Computed values

| Compound | Space group | Case | Method | Remark | Result |
|---|---|---|---|---|---|
| quartz (SiO$_2$) | P3$_2$21 | zirconium–sodium defect pair (Zr$_{Si}$–Na$_{i}$), in its lowest form at each charge | hybrid DFT (HSE06) | not checked against measurements | minimum principal component of the elastic dipole tensor, charge state +1, Fermi level at the valence band maximum (positive for expansion) 1.9 eV; intermediate principal double-force moment of the defect (elastic dipole, positive = expansive), charge +1, Fermi level at the top of the valence band 4.1 eV; largest principal value of the elastic dipole tensor in charge state +1 with the Fermi level at the VBM (positive for lattice expansion) 14.4 eV |
| rhombohedral perovskite LaAlO$_3$ | - | magnesium–vacancy defect pair (Mg$_{Al}$–V$_{O}$), in its lowest form at each charge | DD-r²SCAN | rough, as the host's stress is far from linear; not checked against measurements | minimum principal component of the elastic dipole tensor, charge state -1, Fermi level at the valence band maximum (positive for expansion) 2.1 eV; intermediate principal double-force moment of the defect (elastic dipole, positive = expansive), charge -1, Fermi level at the top of the valence band 8.3 eV; largest principal value of the elastic dipole tensor in charge state -1 with the Fermi level at the VBM (positive for lattice expansion) 8.9 eV |
| 4H-SiC | P6$_3$mc | chlorine–vacancy defect pair (Cl$_{C}$–V$_{Si}$), in its lowest form at each charge | DFT (r2SCAN) | not checked against measurements | minimum principal component of the elastic dipole tensor, charge state -1, Fermi level at the valence band maximum (positive for expansion) 4.3 eV; intermediate principal double-force moment of the defect (elastic dipole, positive = expansive), charge -1, Fermi level at the top of the valence band 13.2 eV; largest principal value of the elastic dipole tensor in charge state -1 with the Fermi level at the VBM (positive for lattice expansion) 16.3 eV |
| beta-Ga$_2$O$_3$ | - | iron–sulfur defect pair (Fe$_{Ga}$–S$_{O}$), in its lowest form at each charge | hybrid DFT (HSE06) | the supercell may bias an open shell's anisotropy; not checked against measurements | minimum principal component of the elastic dipole tensor, charge state +2, Fermi level at the valence band maximum (positive for expansion) 4.8 eV; intermediate principal double-force moment of the defect (elastic dipole, positive = expansive), charge +2, Fermi level at the top of the valence band 18.0 eV; largest principal value of the elastic dipole tensor in charge state +2 with the Fermi level at the VBM (positive for lattice expansion) 21.7 eV |
| cubic Y$_2$O$_3$ | - | germanium–zirconium defect pair (Ge$_{Y}$–Zr$_{Y}$), in its lowest form at each charge | DD-r²SCAN | the supercell may bias an open shell's anisotropy; not checked against measurements | minimum principal component of the elastic dipole tensor, charge state -1, Fermi level at the valence band maximum (positive for expansion) -5.7 eV; intermediate principal double-force moment of the defect (elastic dipole, positive = expansive), charge -1, Fermi level at the top of the valence band 3.3 eV; largest principal value of the elastic dipole tensor in charge state -1 with the Fermi level at the VBM (positive for lattice expansion) 5.2 eV |
| rutile GeO$_2$ | P4$_2$/mnm | potassium at an interstitial site, in the lowest form on its migration path | hybrid DFT (HSE06) | not checked against measurements | minimum principal component of the elastic dipole tensor, charge state +1, Fermi level at the valence band maximum (positive for expansion) 13.6 eV; intermediate principal double-force moment of the defect (elastic dipole, positive = expansive), charge +1, Fermi level at the top of the valence band 45.9 eV; largest principal value of the elastic dipole tensor in charge state +1 with the Fermi level at the VBM (positive for lattice expansion) 45.9 eV |
| GaAs | - | sulfur–vacancy defect pair (S$_{As}$–V$_{Ga}$), in its lowest form at each charge | DD-r²SCAN | - | minimum principal component of the elastic dipole tensor, charge state -2, Fermi level at the valence band maximum (positive for expansion) -8.3 eV; intermediate principal double-force moment of the defect (elastic dipole, positive = expansive), charge -2, Fermi level at the top of the valence band -8.3 eV; largest principal value of the elastic dipole tensor in charge state -2 with the Fermi level at the VBM (positive for lattice expansion) -6.2 eV |
| α-Al$_2$O$_3$ | - | carbon at an interstitial site, in the lowest form on its migration path | DFT-PBEsol | depends on the cell's size; a rival form or path lies close; not checked against measurements | minimum principal component of the elastic dipole tensor, charge state +4, Fermi level at the valence band maximum (positive for expansion) 1.1 eV; intermediate principal double-force moment of the defect (elastic dipole, positive = expansive), charge +4, Fermi level at the top of the valence band 1.1 eV; largest principal value of the elastic dipole tensor in charge state +4 with the Fermi level at the VBM (positive for lattice expansion) 53.6 eV |